At the RPBE//rev-vdW-DF2 level, the reaction Ru(cymene)(tmm)* → Ru(cyclo[C(C(CH3)2)CHCHC(CH3)CHCH])(tmm)* + H* on Ru(0001) precovered with 7.5 CO per nm² (1.59 nm² cell, cymene: p-cymene, tmm: trimethylenemethane) (remark: the barrier may be far too high, as the path may not begin at the reactant's lowest pose) shows a TS energy shift, covered minus clean surface, gas-referenced of 2.55 eV.
At the RPBE//rev-vdW-DF2 level, NH₃* → NH₂* + H* on acac-precovered Mo(110) (1.7 acac/nm²) (1.75 nm² cell, acac: acetylacetonate) (remark: the search may have missed a lower arrangement of the layer; the clean surface's cell may differ in width) shows a TS energy shift, covered minus clean surface, gas-referenced of 0.29 eV.